First-principles data

An O atom (in C9H24N3O3Zr; bonded to H and O) of the adsorbed product of the step O-Zr(NEtMe)3* + O3 → O-Zr(NEtMe)2(NMeCHMe-OOOH)* (earlier: Zr(NEtMe)4 binds at O-H and loses NEtMe as HNEtMe) on (101) surface of α-cristobalite SiO2 with a single-silanol density of 4.9 nm⁻² (areal coverage of 0.61 per square nanometer) was studied in HSE06 ΔSCF on r2SCAN+rVV10 geometries (remark: its lab check passed, but had no case like this; the product may have lower forms; less sure, as electrons probably drifted into a level that the hole pulls down), where its core-level O 1s binding energy (from the vacuum level of the adsorbate-free surface, calibrated to one measured line) equals 539.62 eV and its core-level O 1s binding-energy shift (relative to the substrate's own line) equals 1.67 eV.
Within r2SCAN, an O vacancy holding one H in amorphous Al-Sn-Zn oxide (Al:Sn:Zn = 1:2:4) (charge 0, with H bonded to Zn at 1.79 Å, Sn at 1.87 Å, and 2.52 Å from the nearest O) (remark: a learned potential made the glass) is found to have a Bader charge of H of -0.44 e.
Within r2SCAN + Landauer transport, Sn at the (20-21)[1-210] symmetric tilt grain boundary in hcp Ru (taking the place of ruthenium atoms, 4.18 solute atoms per square nanometre) (remark: this method missed its lab check on pure metals' clean boundaries; may not be converged) is found to have a specific resistance added to the clean boundary's of 0.318 fΩ m², a specific resistance of 0.784 fΩ m², a mean electron reflection probability of 54.1 % and a Landauer conductance per area of 0.6896 ×10¹⁵ S/m².
Within LAK on r2SCAN geometries, an O atom (bonded to 3 In; 3.82 Å from the defect) at an O vacancy (charge 0; the missing O was bonded to 1 In and 2 Ga; nearest metals In at 1.6 Å, Ga at 1.7 Å, Ga at 2.2 Å, Zn at 3.4 Å and Zn at 3.5 Å) in amorphous 2:1:1 indium-gallium-zinc oxide (remark: such values missed their lab check; a learned potential made the glass) is found to have a quadrupole coupling C_Q of ¹⁷O of 4.04 MHz.